## Ni$_2$RhSe$_2$ (P$\bar{1}$)
r²SCAN results
imaginary part of the interband dielectric function at 3 eV: 8.7
imaginary part of the interband dielectric function at 5 eV: 6.9

## CaB$_4$S$_7$ (Pmn2$_1$)
r²SCAN results
bulk/shear modulus ratio: 1.23
speed of sound (longitudinal): 6.78 km s⁻¹
S-wave velocity V$_S$: 4.23 km s⁻¹
mean sound velocity v$_m$: 4.66 km s⁻¹
T$_{Debye}$: 553 K
κ$_L$,min: 1.3 W/(m K)

## Ca$_2$Pd$_3$AlSi$_4$ (P$\bar{4}$m2)
r²SCAN results
L* value: 76
CIELAB a* (+ red, − green): 4
b* (CIELAB color): 18
chroma C*: 19

## LiAsSeS (Pm)
r²SCAN results
effective mass of electrons: 0.14 m_e

## TiVMo$_2$ (P4/mmm)
r²SCAN results
bare intraband plasma frequency ħω_p: 7.36 eV
lowest of the three principal unscreened plasma energies: 7.12 eV
energy of the lowest-lying plasmon: 11.07 eV
plasmonic quality factor −ε$_1$/ε$_2$ at 633 nm: 0.05
α$_s$ (opaque sample): 33 %
fraction of daylight transmitted by a 10-nm-thick film: 17 %

## NaPbBrF2 (P4mm)
r²SCAN results
distance between the nearest sodium and fluorine atoms: 2.25 angstrom
distance between the nearest lead and fluorine atoms: 2.44 angstrom
distance between the nearest sodium and bromine atoms: 2.86 angstrom

## trigonal Li$_2$ZrF$_6$
GW (G0W0 from r2SCAN) results
theoretical direct band gap: 11.69 eV
Z(VBM): 0.80
Z(CBM): 0.85
theoretical E$_g$ (with SOC): 11.57 eV
theoretical direct gap E$_g$,dir with spin-orbit coupling included: 11.68 eV

## BaNiPtGe2 (I-4m2)
r²SCAN results
ρλ along the worst axis: 31.4 ×10⁻¹⁶ Ω m²